Computed values

## GeBr₂ (space group P2₁/c)
r²SCAN+rVV10 shifted to the HSE06 gap results
n_∞: 2.28
ε_inf: 5.19
RI at 589 nm: 2.40
long-wavelength birefringence: 0.132
birefringence at a wavelength of 589 nm: 0.169
ν_d: 14